With DFT-PBEsol, we obtain for VNiSi [Pnma] (-2.4% uniaxial strain parallel to [001]) a mean atomic volume of 11.8 Å^3/atom.

Calculations on Sr<sub>3</sub>MnFeO<sub>7</sub> [Cmcm] with DFT-PBEsol (remark: not the ground state) yield a Poisson's ratio ν<sub>H</sub> in the Hill approximation of 0.254, a speed of sound (longitudinal, polycrystalline) of 6.577 km s⁻¹, a speed of sound (shear waves, polycrystal) of 3.775 km s⁻¹ and a Debye temperature (elastic) of 546.0 K.

Calculations on TaPt<sub>2</sub>Al<sub>2</sub>Ge [I4/mmm] with DFT (LDA) yield a density of states within about 0.4 eV of the Fermi energy of 0.424 states/eV per atom.

Calculations on C<sub>2</sub>H<sub>12</sub>Ga<sub>2</sub>N<sub>2</sub> [P2<sub>1</sub>/c] (at 1.5 gigapascals) with rVV10 yield a mean atomic volume of 8.6 Å^3/atom.

Calculations on digadolinium carbide (Gd<sub>2</sub>C) [R-3m] with DFT-PBEsol yield an a-axis length of 3.589 Å, a c-axis lattice parameter of 18.29 Å, a density ρ of 7.974 g/cc, a ⟨d<sub>NN</sub>⟩ of 2.468 Å, a shortest C nearest-neighbour distance of 2.468 Å and a maximum distance from C to its first-shell neighbors of 2.468 Å.

With TASK, we obtain for La<sub>2</sub>Te<sub>2</sub>S [R-3m] (biaxially strained by -3% in the (0001) plane) a directionally averaged hole effective mass (harmonic mean) of 0.701 m_e.

Calculations on TaIr<sub>2</sub>Al<sub>3</sub> [P4/mmm] with DFT-r2SCAN yield a density ρ of 12.37 g/cc, a ⟨d<sub>NN</sub>⟩ of 2.625 Å, an a-axis length of 2.940 Å, a c-axis lattice parameter of 10.04 Å and a mean distance between the iridium site and the 8 closest atoms of 2.583 Å.

Calculations on barium aluminum niobate (Ba<sub>2</sub>AlNbO<sub>6</sub>) [Fm-3m] ((111) in-plane biaxial strain of +2%, no out-of-plane cell relaxation) with mBEEF yield a calculated electronic band gap of 3.44 eV.

With DFT-r2SCAN, we obtain for defect chalcopyrite CdAl2Se4 [I-4] (remark: doubtful) a directionally averaged hole effective mass (harmonic mean) of 1.118 m_e.

Calculations on CaPt<sub>4</sub>O<sub>8</sub> [R-3m] with MS0 (remark: doubtful: it includes the strain energy of another functional's geometry) yield a ΔE<sub>f</sub> of -0.78 eV per atom.

With HSE06+D3(BJ), we obtain for C<sub>14</sub>H<sub>12</sub>F<sub>12</sub>I<sub>2</sub>N<sub>2</sub> [P-1] (at 4 gigapascals) a calculated lowest direct band-gap energy E<sub>dir</sub> of 5.123 eV.

With DFT-HSE06, we obtain for K2NaLaF6 (potassium sodium lanthanum fluoride) [I4/m] a calculated lowest direct band-gap energy E<sub>dir</sub> of 8.432 eV.